Mg2CoIn8 [P4/mmm] / DFT-r2SCAN / nearest neighbours (Co–In): 2.69 Å / nearest neighbours (In–In): 2.99 Å / nearest neighbours (Mg–In): 3.16 Å
Na6MnBr6Cl2 [Fm-3m] / r²SCAN+U+rVV10 / nearest neighbours (Mn–Br): 2.72 Å / nearest neighbours (Na–Cl): 2.88 Å
RbHgI [P4/nmm] / r²SCAN+rVV10 / nearest neighbours (Hg–Hg): 3.57 Å / nearest neighbours (Rb–I): 3.57 Å
MnNi2Rh3 [Cmmm] / DFT-r2SCAN / nearest neighbours (Ni–Rh): 2.56 Å / nearest neighbours (Mn–Rh): 2.59 Å